Calculated properties

| Formula | Symmetry | Case | Functional | Mixing enthalpy [meV atom⁻¹] | Enthalpic interaction parameter [eV per shared site] | Mass density [g/cm^3] | Relative volume of mixing ΔV_mix/V_Vegard [%] |
|---|---|---|---|---|---|---|---|
| Sc0.75Ta0.25CoGe | Pnma | disordered solid solution | DFT-r2SCAN | 14.0 | 0.225 | 7.77 | 0.0 |
| Zn0.875Mg0.125GeP2 | I-42d | random alloy | DFT-r2SCAN | 4.9 | 0.178 | 4.01 | 0.0 |